Within DFT (PBEsol), SnSi2Ge3 in I-4m2 is found to have an elastic Debye temperature of 363.3 K.
Within DFT (LDA), the (11-20) surface of yttrium silver selenide YAgSe2 in P3m1 (8.3 Å film) is found to have a mean distance to the nearest neighbour of 2.591 Å, a distance between the film's outermost nuclei of 6.650 Å and a shortest distance between two atoms of 2.508 Å.
Within rev-vdW-DF2, a neutral palladium-on-platinum antisite (site 2 of 2) in PtPdSe2S2 in P-1 (24-atom cell, from the pure elements) is found to have a formation energy of -0.04 eV.
Sn3S4TeSe in P3m1 was studied in PBE+D3(BJ), where its formation energy equals -0.41 eV per atom.
Within PBE+D3, a neutral native nitrogen interstitial in GeSi5N8 in I-4 (28-atom cell) is found to have a net spin moment of the cell of 1 μB and a largest spin moment on one atom of 0.278 μB.
A 2D form of Mo4S5SeTe2 in Cm (1 layer) was studied in rev-vdW-DF2, where its formation energy equals -0.71 eV per atom.
the lanthanum scandium hydride LaScH4 in R-3m was studied in DFT (PBE), where its volume equals 12.0 Å³ per atom.
the zinc-blende ZnSe(110) surface (10.0 Å film) was studied in hybrid DFT (HSE06), where its calculated band gap equals 2.94 eV. Experiment gives bulk ZnSe (zincblende, F-43m) a band gap of 2.67 eV.
Within DFT (PBE), yttrium dialuminide in I41/amd is found to have a lattice constant a of 5.568 Å, a lattice constant c of 7.871 Å, a density of 3.888 g/cm³, a mean distance to the nearest neighbour of 2.944 Å and a mean distance from Y to its 16 nearest neighbours of 3.300 Å. In the lab, YAl2 (Fd-3m) shows a density of 3.933 g/cm³ (X-ray density).
Within DFT (PBE), the (11-20) surface of AuAlSn2 in P-3m1 (9.0 Å film) is found to have a work function of 4.16 eV.
the B2 rhodium aluminide(110) surface in Pm-3m (8.5 Å film) was studied in DFT (PBEsol) (remark: doubtful: it includes the strain energy of another functional's geometry), where its surface energy equals 2.23 J/m².
Within DFT (PBE), the (100) surface of zirconium iron palladium silicide ZrFePdSi2 in I-4m2 (3.9 Å film) (remark: doubtful) is found to have a density of states within about 0.2 eV of the Fermi level of 0.763 states/eV per atom.